Computed values

At the DFT (LDA) level, As2 Te3 W1 (space group No. 164) (on the lattice of As2SbTe3) shows a D(E) averaged from about 0.4 eV below to about 0.4 eV above EF of 0.666 states/eV per atom.

According to DFT (PBEsol), VMo2S4 (space group C2/m) (+2.4% uniaxial strain along [001]) has a longest S bond length in the first coordination shell of 2.578 Å and an average Poisson strain of -0.656 %.

At the DFT (r2SCAN) level, B2 Ge1 Mg1 O6 (space group No. 148) (+3% shear strain between [1-100] and [0001]) shows a CBM effective mass of 1.05 m_0.

According to DFT (PBEsol), Ba2CoZnSe6 (space group Fm-3m) (remark: doubtful) has a D(E) averaged from about 0.2 eV below to about 0.2 eV above EF of 1.107 states/eV per atom.

According to DFT (PBEsol), the Ti-Co-Ir compound Ti₆Co₅Ir (space group No. 71) (+1% uniaxial strain along [010]) has a calculated bandgap of 0.00 eV.

According to PET-OMat-S (machine-learned potential), lutetium indium bismuth telluride (LuIn₂BiTe₄) (space group No. 10) has a Hill shear modulus of 16.95 GPa, a VRH Young's modulus of 42.23 GPa, a νH of 0.246, a longitudinal wave speed cL in a polycrystal of 2.719 km s⁻¹, a polycrystalline transverse sound velocity of 1.579 km s⁻¹ and a Debye temperature ΘD from the average sound velocity of 160.5 K.

According to GAM, C₂₆H₁₀F₄S₄ (space group No. 14) (at 1 GPa) (remark: doubtful) has an orientationally averaged effective hole mass (harmonic average) of 4.728 m_0.

According to hybrid DFT (HSE06), Pb3CdSe4 (space group P4/mmm) (-1% biaxial strain in the (100) plane) has a calculated bandgap of 0.38 eV.

At the hybrid DFT (HSE06) level, cadmium mercury zinc sulfide (CdHg₂Zn₂S₅) (space group No. 160) (at 4 GPa) shows an average volume per atom of 22.1 Å3/atom.

According to hybrid DFT (HSE06), Li10SiP2Se12 (space group P42mc) (-1% uniaxial strain along [100]) has a calculated min. direct gap of 2.550 eV, a strain energy of 0.189 meV per atom and a uniaxial stress σ (positive in tension) of -0.268 GPa.

According to EAM (force field), the Ti-Co-Pt compound Ti₃Co₄Pt (space group No. 166) has a C11 of 230.5 GPa, a C12 of 117.7 GPa, a C13 of 85.29 GPa, a C33 of 254.5 GPa and a C44 of 22.95 GPa.

According to DFT (r2SCAN), the Zr-Ir-Al-Ga compound Zr₂Ir₂Al₃Ga (space group No. 8) has an average volume per atom of 16.9 Å3/atom.

At the hybrid DFT (HSE06) level, half-Heusler ScAuSn (space group No. 216) (remark: doubtful: it includes the strain energy of another functional's geometry) shows an energy difference ΔE with respect to the P6̄2m phase of -185.9 meV per atom.

According to DFT (PBEsol), the Zr-Ir-Co compound ZrIrCo₄ (space group No. 216) (+1% uniaxial strain along [001]) has a density of 11.49 g/cc, a mean nearest-neighbor separation of 2.480 Å, a shortest Ir–neighbor distance in the first coordination shell of 2.763 Å, a longest Ir bond length in the first coordination shell of 2.899 Å and an average Poisson strain of -0.331 %.

According to DFT (PBEsol), Ag1 As1 I6 Li2 (space group No. 148) (remark: without LO-TO splitting) has a maximum zone-center phonon frequency (no LO-TO splitting) of 246 cm^-1.

According to SCAN+rVV10, palladium boride (Pd₂B) (space group No. 58) (-2.4% uniaxial strain along [010], other dimensions held) has a D(E) averaged from about 0.2 eV below to about 0.2 eV above EF of 0.255 states/eV per atom.